Computed values

r2SCAN meta-GGA run on orthorhombic Sr2Ag5In3 (#72) finished: calculated electronic band gap = 0.00 eV
r2SCAN meta-GGA run on trigonal Mn2Fe(CN)6 (#162) finished: formation enthalpy = 0.01 eV/atom